Q: What does r²SCAN+rVV10 give for C₃H₉SBr (space group P2₁/m, no. 11)?
A: The mean Bader effective charge Q_B of C is -0.19 e, the mean Bader effective charge Q_B of H is 0.11 e, the mean Bader effective charge Q_B of S is 0.37 e and the mean Bader effective charge Q_B of Br is -0.77 e.

Q: What does DFT-r2SCAN give for LaUBe₂₆ (space group F432, no. 209)?
A: The DOS at E_F is 0.20 per eV per atom.